Calculated properties

PET-OMat-S (machine-learned potential) run on TiNb2Cd in P42/mmc finished: elastic stiffness constant C44 = 8.37 GPa, Poisson's ratio from the Hill-averaged bulk and shear moduli = 0.433, polycrystalline P-wave velocity = 4.377 km s⁻¹, polycrystalline shear wave velocity = 1.500 km s⁻¹, θ_D from the mean sound velocity = 191.9 K
PET-OMat-S (machine-learned potential) run on Hf3Ti3CoSb2 in P-62m, on the lattice of Hf3Zr3CoSb2 finished: elastic stiffness constant C44 = 47.69 GPa, Poisson's ratio from the Hill-averaged bulk and shear moduli = 0.272, polycrystalline P-wave velocity = 4.003 km s⁻¹, polycrystalline shear wave velocity = 2.240 km s⁻¹, θ_D from the mean sound velocity = 268.8 K
PET-OMat-S+D3(BJ) (machine-learned potential) run on LiHg2AlSe4 in I-4 finished: elastic stiffness constant C44 = 18.98 GPa, Poisson's ratio from the Hill-averaged bulk and shear moduli = 0.346, polycrystalline P-wave velocity = 3.228 km s⁻¹, polycrystalline shear wave velocity = 1.566 km s⁻¹, θ_D from the mean sound velocity = 177.8 K
PET-OMat-S (machine-learned potential) run on Fe2Pd7 in P-62m finished: elastic stiffness constant C44 = 34.75 GPa, Poisson's ratio from the Hill-averaged bulk and shear moduli = 0.344, polycrystalline P-wave velocity = 4.499 km s⁻¹, polycrystalline shear wave velocity = 2.194 km s⁻¹, θ_D from the mean sound velocity = 298.8 K